cubic IrCu2Ti (Fm-3m) was studied in PET-OMat-S (machine-learned potential) (remark: doubtful: the cell is unstable against strain in DFT), where its elastic constant C11 equals 123.9 GPa, its elastic constant C12 equals 203.2 GPa and its elastic constant C44 equals 101.5 GPa.
W2RuNi (I4/mmm) was studied in SevenNet-l3i5 (machine-learned potential), where its elastic constant C11 equals 287.6 GPa, its elastic constant C12 equals 297.1 GPa, its elastic constant C13 equals 247.2 GPa, its elastic constant C33 equals 340.9 GPa and its elastic constant C44 equals 143.8 GPa.
Within GGA-PBEsol, tetragonal AgCu2 (P4/nmm) (remark: doubtful: the cell is unstable against strain in DFT) is found to have an elastic constant C11 of 133.2 GPa, an elastic constant C12 of 136.3 GPa, an elastic constant C13 of 111.4 GPa, an elastic constant C33 of 199.1 GPa and an elastic constant C44 of -31.71 GPa.
rhombohedral FeLuO3 (R-3c) was studied in GGA-PBEsol (remark: doubtful: the cell is unstable against strain in DFT), where its elastic constant C11 equals 1.76 GPa, its elastic constant C12 equals 210.8 GPa, its elastic constant C13 equals -33.58 GPa, its elastic constant C33 equals 76.36 GPa and its elastic constant C44 equals 59.69 GPa.
Within MACE-MPA-0 (machine-learned potential), tetragonal Au2NiSi (I4/mmm) (remark: doubtful: the cell is unstable against strain in DFT) is found to have an elastic constant C11 of 134.8 GPa, an elastic constant C12 of 166.5 GPa, an elastic constant C13 of 118.8 GPa, an elastic constant C33 of 151.0 GPa and an elastic constant C44 of 22.79 GPa.
Within PET-OMAD-S (machine-learned potential), MgHgO2 (R-3m) is found to have an elastic constant C11 of 137.7 GPa, an elastic constant C12 of 46.56 GPa, an elastic constant C13 of 56.11 GPa, an elastic constant C33 of 402.6 GPa and an elastic constant C44 of -8.63 GPa.
Within GGA-PBEsol, trigonal Ga2Ti6O (P-3m1) (remark: doubtful: the cell is unstable against strain in DFT) is found to have an elastic constant C11 of 91.74 GPa, an elastic constant C12 of 256.2 GPa, an elastic constant C13 of 80.42 GPa, an elastic constant C33 of 277.7 GPa and an elastic constant C44 of 42.14 GPa.
trigonal KNaSeS (P3m1) was studied in PET-MAD-S 1.6 (machine-learned potential) (remark: doubtful: the cell is unstable against strain in DFT), where its elastic constant C11 equals 37.10 GPa, its elastic constant C12 equals 30.01 GPa, its elastic constant C13 equals -2.16 GPa, its elastic constant C33 equals 61.27 GPa and its elastic constant C44 equals -3.63 GPa.
HgGa7 (Fm-3m) was studied in PET-OMat-S (machine-learned potential), where its elastic constant C11 equals 42.20 GPa, its elastic constant C12 equals 33.56 GPa and its elastic constant C44 equals -3.92 GPa.
cubic TiCuF6 (Fm-3m) was studied in SevenNet-0 (machine-learned potential), where its elastic constant C11 equals 68.69 GPa, its elastic constant C12 equals 91.81 GPa and its elastic constant C44 equals 16.25 GPa.
Within MACE-MPA-0 (machine-learned potential), tetragonal ZrInTe (P4/nmm) (remark: doubtful: it relaxed to a cell whose proportions differ from the given one's by over 8%) is found to have an elastic constant C11 of 45.89 GPa, an elastic constant C12 of 75.49 GPa, an elastic constant C13 of 25.98 GPa, an elastic constant C33 of 48.00 GPa and an elastic constant C44 of -9.58 GPa.
Within PET-OMAD-S (machine-learned potential), trigonal IrPbKH6 (P3m1) is found to have an elastic constant C11 of 48.48 GPa, an elastic constant C12 of 19.59 GPa, an elastic constant C13 of -0.14 GPa, an elastic constant C33 of 8.43 GPa and an elastic constant C44 of -12.80 GPa.
tetragonal GaBiAg2Se4 (I-4) was studied in PBE0 (remark: doubtful: the cell is unstable against strain in DFT), where its elastic constant C11 equals 55.47 GPa, its elastic constant C12 equals 41.11 GPa, its elastic constant C13 equals 42.21 GPa, its elastic constant C33 equals 59.38 GPa and its elastic constant C44 equals -5.12 GPa.
Within GGA-PBEsol, tetragonal InSn2Au (I4/mmm) (remark: doubtful: the cell is unstable against strain in DFT) is found to have an elastic constant C11 of 54.06 GPa, an elastic constant C12 of 89.68 GPa, an elastic constant C13 of 65.72 GPa, an elastic constant C33 of 72.69 GPa and an elastic constant C44 of 8.42 GPa.
Within GGA-PBEsol, rhombohedral LiNaSe (R-3m) is found to have an elastic constant C11 of 63.27 GPa, an elastic constant C12 of 15.96 GPa, an elastic constant C13 of 5.89 GPa, an elastic constant C33 of 47.09 GPa and an elastic constant C44 of -0.44 GPa.
Within PET-OMat-S (machine-learned potential), rhombohedral NiCeO3 (R-3c) is found to have an elastic constant C11 of 33.25 GPa, an elastic constant C12 of 338.3 GPa, an elastic constant C13 of 81.31 GPa, an elastic constant C33 of 161.5 GPa, an elastic constant C44 of 40.03 GPa and a highest zone-centre vibration of the computed cell of 557.6 cm⁻¹.
Within PET-OMat-S (machine-learned potential), tetragonal Ga2MoVSc2 (P-4m2) (remark: doubtful: the cell is unstable against strain in DFT) is found to have an elastic constant C11 of 95.39 GPa, an elastic constant C12 of 126.6 GPa, an elastic constant C13 of 72.42 GPa, an elastic constant C33 of 182.6 GPa and an elastic constant C44 of 54.32 GPa.
rhombohedral GaMg3La4 (R-3m) was studied in PET-OMAD-S (machine-learned potential), where its elastic constant C11 equals 67.56 GPa, its elastic constant C12 equals 33.67 GPa, its elastic constant C13 equals 16.66 GPa, its elastic constant C33 equals 84.13 GPa and its elastic constant C44 equals 6.86 GPa.
NbWVO9 (P3m1) was studied in PET-OMat-S (machine-learned potential), where its elastic constant C11 equals 186.2 GPa, its elastic constant C12 equals 127.4 GPa, its elastic constant C13 equals 114.1 GPa, its elastic constant C33 equals 192.7 GPa and its elastic constant C44 equals 2.16 GPa.
Within PET-OMat-S (machine-learned potential), cubic InMgSrK (F-43m) is found to have an elastic constant C11 of 16.35 GPa, an elastic constant C12 of 16.96 GPa and an elastic constant C44 of 14.93 GPa.
tetragonal BaLiSeH (P4/nmm) was studied in MACE-MPA-0 (machine-learned potential), where its elastic constant C11 equals 53.20 GPa, its elastic constant C12 equals 54.25 GPa, its elastic constant C13 equals 0.67 GPa, its elastic constant C33 equals 44.13 GPa and its elastic constant C44 equals -7.05 GPa.
Within PET-MAD-S 1.6+D3(BJ) (machine-learned potential), Li2AlF5 (P4/mmm) (remark: doubtful: the cell is unstable against strain in DFT) is found to have an elastic constant C11 of 92.57 GPa, an elastic constant C12 of 3.76 GPa, an elastic constant C13 of 5.85 GPa, an elastic constant C33 of 201.2 GPa and an elastic constant C44 of -66.11 GPa.
Within EAM (force field), tetragonal Al2PtFe (P4/mmm) is found to have an elastic constant C11 of 45.92 GPa, an elastic constant C12 of 117.0 GPa, an elastic constant C13 of 119.1 GPa, an elastic constant C33 of 213.1 GPa and an elastic constant C44 of 51.86 GPa.
tetragonal Au2YMg2 (I4/mmm) was studied in MACE-MPA-0 (machine-learned potential), where its elastic constant C11 equals 65.65 GPa, its elastic constant C12 equals 71.21 GPa, its elastic constant C13 equals 54.81 GPa, its elastic constant C33 equals 115.5 GPa and its elastic constant C44 equals 20.43 GPa.
tetragonal Cu2PtMg3 (P4/mmm) was studied in GGA-PBEsol (remark: doubtful: the cell is unstable against strain in DFT), where its elastic constant C11 equals 75.09 GPa, its elastic constant C12 equals 106.7 GPa, its elastic constant C13 equals 83.69 GPa, its elastic constant C33 equals 106.8 GPa and its elastic constant C44 equals 73.67 GPa.
rhombohedral In2Y2BN5 (R-3m) was studied in HISS (remark: doubtful: the cell is unstable against strain in DFT), where its elastic constant C11 equals 72.11 GPa, its elastic constant C12 equals 442.6 GPa, its elastic constant C13 equals 120.8 GPa, its elastic constant C33 equals 370.2 GPa and its elastic constant C44 equals 53.99 GPa.
tetragonal In2ZnLaAl (I-4m2) was studied in PET-MAD-S 1.6 (machine-learned potential), where its elastic constant C11 equals 111.5 GPa, its elastic constant C12 equals 39.04 GPa, its elastic constant C13 equals 57.91 GPa, its elastic constant C33 equals 112.1 GPa and its elastic constant C44 equals -596.2 GPa.
cubic InHf3N (Pm-3m) was studied in vdW-DF-cx, where its elastic constant C11 equals 143.8 GPa, its elastic constant C12 equals 161.1 GPa and its elastic constant C44 equals 13.06 GPa.
Within PET-MAD-S 1.6 (machine-learned potential), hexagonal ZnAgIn (P-6m2) is found to have an elastic constant C11 of 104.0 GPa, an elastic constant C12 of 71.32 GPa, an elastic constant C13 of 37.78 GPa, an elastic constant C33 of 77.99 GPa and an elastic constant C44 of -11.89 GPa.
Within r2SCAN+SOC, hexagonal SnAgMg (P63/mmc) (remark: doubtful: the cell is unstable against strain in DFT) is found to have an elastic constant C11 of 46.50 GPa, an elastic constant C12 of 93.83 GPa, an elastic constant C13 of 54.06 GPa, an elastic constant C33 of 69.53 GPa and an elastic constant C44 of 0.79 GPa.